[HSE] TlGdZnS3 [Cmcm]: computed lowest direct bandgap = 3.16 eV, computed band-gap energy (incl. SOC) = 3.06 eV
[r²SCAN] Bi(HSO4)3 [P63]: number of electrons in occupied 6s states per Bi atom = 1.9, centroid of the occupied Bi 6s PDOS (E_VBM = 0) = -7.94 eV, number of electrons in occupied 6p states per Bi atom = 1.1, centroid of the occupied Bi 6p PDOS (E_VBM = 0) = -5.59 eV, number of electrons in occupied 1s states per H atom = 0.4, centroid of the occupied H 1s PDOS (E_VBM = 0) = -8.24 eV
[r2SCAN+rVV10] Rb3Cu2Cl7 [Ccce]: shear modulus G = 10.6 GPa, E-modulus = 27.6 GPa, lateral contraction ratio ν = 0.30, mass per unit volume = 3.39 g/cc, bulk modulus −V(∂P/∂V) = 22.5 GPa, universal anisotropy = 1.2
[HSE] La12Cu6O25 [C2]: computed lowest direct bandgap = 1.28 eV